Computed values

the reaction cyclo[C(CHC)CHCHCHCHCH]* + O* → cyclo[C(CHC)CHCCHCHCH]* + OH* on Ru(10-11)
functional: rev-vdW-DF2
remark: close to its periodic image, so may depend on the cell's size
transition-state C–H bond length for the bond being broken: 1.46 Å
length of the forming H-O bond in the transition state: 1.24 Å
absolute value of the transition-state imaginary frequency, frozen slab: 1563 1/cm
net adsorbate charge at the transition state from Bader analysis: -1.62 e
ZPE(TS) − ZPE(reactant state): -0.16 eV

free-standing InSe monolayer with Si at the Se site
functional: hybrid DFT (HSE06)
remark: a lower bound, as the guest's own compounds aren't counted; not checked against measurements
defect formation energy in the neutral charge state, In-rich limit, bulk diamond-cubic Si as the Si reservoir: 1.94 eV
defect formation energy in the neutral charge state, Se-rich limit, bulk diamond-cubic Si as the Si reservoir: 3.23 eV